Simulation summary

According to DFT (r2SCAN), K$_{2}$TlInBr$_{4}$ (P2/m) has an average electron effective mass of 0.44 m0. At the hybrid DFT (HSE06) level, Sr$_{2}$AlBiO$_{6}$ (I4/m) shows an average electron effective mass of 0.35 m0.